Q: What does r2SCAN+rVV10 give for CsPt<sub>2</sub>In<sub>3</sub> (space group P-3m1)?
A: The calculated bandgap is 0.00 eV.

Q: What does r2SCAN give for Ti<sub>5</sub>W<sub>4</sub>Al<sub>2</sub>B<sub>4</sub>C<sub>5</sub> (space group P6<sub>3</sub>/mmc)?
A: The bulk modulus B is 249 GPa.

Q: What does HSE06 with spin-orbit coupling give for Pb<sub>3</sub>O<sub>4</sub> (space group P2<sub>1</sub>/c)?
A: The difference between the direct and fundamental band gaps (HSE06+SOC) is 0.00 eV and the E<sub>g</sub>(HSE06) − E<sub>g</sub>(HSE06+SOC) is 0.05 eV.

Task: estimate the r2SCAN result for the (001) surface of In31Bi29O (space group Cm) (remark: on the InBi14 side of (001), with the saddle 0.33 eV below the gas).
Answer: r2SCAN E<sub>act</sub> for surface dissociation of H<sub>2</sub>O (gas-phase initial state) 0.00 eV

Task: estimate the r2SCAN+D4 result for a neutral Se vacancy in GaSe2 (space group P-1).
Answer: change in net spin moment caused by a single vacancy 0.00 μ_B

Task: estimate the G0W0 with spin-orbit coupling result for Mg4PoSe3 (space group P-6m2).
Answer: calculated bandgap 0.80 eV

Q: What does r2SCAN give for La3SbO7 (space group Cmcm)?
A: The enthalpy of formation is -3.16 eV atom⁻¹.

Q: What does r2SCAN give for the (11-22) Sr<sub>2</sub>Th<sub>3</sub>CSb<sub>3</sub> surface (space group P6<sub>3</sub>/mcm)?
A: The γ<sub>surf</sub> is 0.73 J/m².